Formula; Symmetry; System; Functional; Remark; Result
AlGeMn4; Pmc21; neutral manganese antisite on the aluminum site (MnAl), 24-atom host supercell, chemical potentials taken from the elemental phases; DFT-PBEsol; doubtful; E_f 0.41 eV
Ag3RbTe2; P-1; cobalt substituting for silver (CoAg) (next to 7 Ag and 3 Te), on 1 of 18 sublattice sites; r2SCAN+rVV10; -; "net spin magnetic moment per cell 2 μB; largest on-site spin moment 1.875 μB"
NaTaN2; I-42d; (110) surface, 7.5 Å film; DFT (LDA); -; theoretical smallest direct gap 1.106 eV
Zr5AlPb2; I4/mcm; -; DFT (r2SCAN); -; formation enthalpy -0.45 eV/atom
BaO7Te2Zn; Ama2; iodine substituting for tellurium (ITe) (6-fold site), on 1 of 8 sublattice sites; DFT (r2SCAN); -; "net spin magnetic moment per cell 1 μB; largest on-site spin moment 0.184 μB"
RbUO3; Pm-3m; Tl substituting for Rb, 1 in 7; LDA+U; -; "net spin magnetic moment per cell 7 μB; largest on-site spin moment 0.855 μB"
TaTe8V3; R-3m; -; DFT (LDA); doubtful: it includes the strain energy of another functional's geometry; formation enthalpy -0.24 eV/atom
NbW5Mo2; C2/m; neutral W vacancy (next to 2 Nb and 6 W), 24-atom cell; DFT-PBEsol; -; density of states N(E) averaged over approximately E_F ± 0.4 eV 0.604 states/eV per atom